The (100) surface of Cs2TlVSe4 (I-42m) (12.7 Å film) was studied in hybrid DFT (HSE06), where its calculated smallest direct gap equals 2.228 eV.